{"formula": "GaAl₂PSb₂", "sg": "Imm2", "xc": "DFT-HSE06", "volume [Å³ per atom]": 26.0}